{"formula": "MgMnGa4Se8", "sg": "No. 5", "xc": "r2SCAN+rVV10", "root-mean-square displacement of magnesium atoms along a at 298 K [Å]": 0.117, "RMS atomic displacement (Mg, b axis, 298 K) [Å]": 0.131, "root-mean-square displacement of magnesium along the c axis at 298 K [Å]": 0.114, "root-mean-square displacement of manganese atoms along a at 298 K [Å]": 0.116, "RMS atomic displacement (Mn, b axis, 298 K) [Å]": 0.129, "root-mean-square displacement of manganese along the c axis at 298 K [Å]": 0.114}
{"formula": "Ca2LaRuO6", "sg": "No. 2", "xc": "r2SCAN", "root-mean-square displacement of calcium atoms along a at 298 K [Å]": 0.086, "RMS atomic displacement (Ca, b axis, 298 K) [Å]": 0.080, "root-mean-square displacement of calcium along the c axis at 298 K [Å]": 0.102, "root-mean-square displacement of lanthanum atoms along a at 298 K [Å]": 0.079, "RMS atomic displacement (La, b axis, 298 K) [Å]": 0.075, "root-mean-square displacement of lanthanum along the c axis at 298 K [Å]": 0.072}
{"formula": "BaNd2O4", "sg": "No. 62", "xc": "r2SCAN", "root-mean-square displacement of barium atoms along a at 298 K [Å]": 0.087, "RMS atomic displacement (Ba, b axis, 298 K) [Å]": 0.088, "root-mean-square displacement of barium along the c axis at 298 K [Å]": 0.090, "root-mean-square displacement of neodymium atoms along a at 298 K [Å]": 0.076, "RMS atomic displacement (Nd, b axis, 298 K) [Å]": 0.065, "root-mean-square displacement of neodymium along the c axis at 298 K [Å]": 0.073}
{"formula": "monoclinic lanthanum orthophosphate", "xc": "r2SCAN", "root-mean-square displacement of oxygen atoms along a at 298 K [Å]": 0.087, "RMS atomic displacement (O, b axis, 298 K) [Å]": 0.095, "root-mean-square displacement of oxygen along the c axis at 298 K [Å]": 0.090}
{"formula": "CdPtCl6", "sg": "No. 163", "xc": "r2SCAN+rVV10", "root-mean-square displacement of cadmium along the c axis at 298 K [Å]": 0.177, "u_rms,⊥c(Cd, 298 K) [Å]": 0.133, "root-mean-square displacement of platinum along the c axis at 298 K [Å]": 0.126, "u_rms,⊥c(Pt, 298 K) [Å]": 0.121, "root-mean-square displacement of chlorine along the c axis at 298 K [Å]": 0.155, "u_rms,⊥c(Cl, 298 K) [Å]": 0.154}
{"formula": "Cs2S", "sg": "Pnma", "xc": "r2SCAN+rVV10", "root-mean-square displacement of cesium atoms along a at 298 K [Å]": 0.187, "RMS atomic displacement (Cs, b axis, 298 K) [Å]": 0.176, "root-mean-square displacement of cesium along the c axis at 298 K [Å]": 0.170, "root-mean-square displacement of sulfur atoms along a at 298 K [Å]": 0.181, "RMS atomic displacement (S, b axis, 298 K) [Å]": 0.163, "root-mean-square displacement of sulfur along the c axis at 298 K [Å]": 0.164}
{"formula": "CaMnTi(PO4)3", "sg": "No. 9", "xc": "r2SCAN+U", "root-mean-square displacement of oxygen atoms along a at 298 K [Å]": 0.114, "RMS atomic displacement (O, b axis, 298 K) [Å]": 0.116, "root-mean-square displacement of oxygen along the c axis at 298 K [Å]": 0.108}
{"formula": "C2H2N8O3Pb", "sg": "C2/c", "xc": "r2SCAN+rVV10", "root-mean-square displacement of lead atoms along a at 298 K [Å]": 0.104, "RMS atomic displacement (Pb, b axis, 298 K) [Å]": 0.122, "root-mean-square displacement of lead along the c axis at 298 K [Å]": 0.115, "root-mean-square displacement of carbon atoms along a at 298 K [Å]": 0.089, "RMS atomic displacement (C, b axis, 298 K) [Å]": 0.125, "root-mean-square displacement of carbon along the c axis at 298 K [Å]": 0.088}
{"formula": "RbGaSbH", "sg": "No. 156", "xc": "r2SCAN+rVV10", "root-mean-square displacement of hydrogen along the c axis at 298 K [Å]": 0.162, "u_rms,⊥c(H, 298 K) [Å]": 0.195}
{"formula": "BiMgMnO6", "sg": "P-1", "xc": "r2SCAN", "root-mean-square displacement of manganese atoms along a at 298 K [Å]": 0.061, "RMS atomic displacement (Mn, b axis, 298 K) [Å]": 0.065, "root-mean-square displacement of manganese along the c axis at 298 K [Å]": 0.069, "root-mean-square displacement of oxygen atoms along a at 298 K [Å]": 0.080, "RMS atomic displacement (O, b axis, 298 K) [Å]": 0.084, "root-mean-square displacement of oxygen along the c axis at 298 K [Å]": 0.092}
{"formula": "HfZrO4", "sg": "I41md", "xc": "r2SCAN", "root-mean-square displacement of hafnium along the c axis at 298 K [Å]": 0.068, "u_rms,⊥c(Hf, 298 K) [Å]": 0.069, "root-mean-square displacement of zirconium along the c axis at 298 K [Å]": 0.065, "u_rms,⊥c(Zr, 298 K) [Å]": 0.068, "root-mean-square displacement of oxygen along the c axis at 298 K [Å]": 0.073, "u_rms,⊥c(O, 298 K) [Å]": 0.091}
{"formula": "Pd2Ga2Al", "sg": "No. 164", "xc": "r2SCAN", "root-mean-square displacement of palladium along the c axis at 298 K [Å]": 0.075, "u_rms,⊥c(Pd, 298 K) [Å]": 0.079, "root-mean-square displacement of gallium along the c axis at 298 K [Å]": 0.071, "u_rms,⊥c(Ga, 298 K) [Å]": 0.097, "root-mean-square displacement of aluminum along the c axis at 298 K [Å]": 0.122, "u_rms,⊥c(Al, 298 K) [Å]": 0.076}
{"formula": "Pb2CdTeO6", "sg": "C2/c", "xc": "r2SCAN", "root-mean-square displacement of tellurium atoms along a at 298 K [Å]": 0.070, "RMS atomic displacement (Te, b axis, 298 K) [Å]": 0.067, "root-mean-square displacement of tellurium along the c axis at 298 K [Å]": 0.064, "root-mean-square displacement of oxygen atoms along a at 298 K [Å]": 0.109, "RMS atomic displacement (O, b axis, 298 K) [Å]": 0.104, "root-mean-square displacement of oxygen along the c axis at 298 K [Å]": 0.104}
{"formula": "KNiAsO4", "sg": "No. 148", "xc": "r2SCAN+U", "root-mean-square displacement of oxygen along the c axis at 298 K [Å]": 0.093, "u_rms,⊥c(O, 298 K) [Å]": 0.092}
{"formula": "double perovskite Sr2YBiO6", "xc": "r2SCAN", "root-mean-square displacement of bismuth atoms along a at 298 K [Å]": 0.056, "RMS atomic displacement (Bi, b axis, 298 K) [Å]": 0.055, "root-mean-square displacement of bismuth along the c axis at 298 K [Å]": 0.055, "root-mean-square displacement of oxygen atoms along a at 298 K [Å]": 0.092, "RMS atomic displacement (O, b axis, 298 K) [Å]": 0.094, "root-mean-square displacement of oxygen along the c axis at 298 K [Å]": 0.095}
{"formula": "ilmenite CoMnO3", "xc": "r2SCAN+U", "root-mean-square displacement of cobalt along the c axis at 298 K [Å]": 0.072, "u_rms,⊥c(Co, 298 K) [Å]": 0.063, "root-mean-square displacement of manganese along the c axis at 298 K [Å]": 0.058, "u_rms,⊥c(Mn, 298 K) [Å]": 0.052, "root-mean-square displacement of oxygen along the c axis at 298 K [Å]": 0.071, "u_rms,⊥c(O, 298 K) [Å]": 0.066}